Simulation summary

Within r²SCAN+rVV10, NaTl$_{3}$In$_{2}$Br$_{6}$ (No. 12) is found to have an energy spacing of the two uppermost valence bands of 0.20 eV.
Within r²SCAN shifted to the HSE06 gap, PdB$_{2}$O$_{4}$ (No. 122) is found to have a RI at 589 nm (polarization ⊥ c) of 2.00 and a c-axis refractive index at 589 nm of 1.94.